Simulation summary

Task: estimate the DFT-HSE06 result for TlInBi2O8 (C2/m) (remark: doubtful: the cell and its end members may not have kept one structure).
Answer: energy of mixing ΔE_mix (reference states: InBiO4 and TlBiO4, both in space group Cmcm) 85.08 meV per atom